Calculated properties

r2SCAN+rVV10 gives (cyclopentadienyl)tris(dimethylamido)hafnium adsorbed on a full inhibitor layer of 1,2,4-triazole (bound by triazole + OH* → C2H2N3* + H2O; 4.2 per nm²), less one molecule per cell, on non-crystalline HfO2 with 6.7 surface OH groups per square nanometer (surface cell area 1.19 nm²) (remark: not checked against measurements; one patch of a glass that a learned potential made) an adsorption energy for molecular (undissociated) adsorption, negative if favorable of -1.00 eV.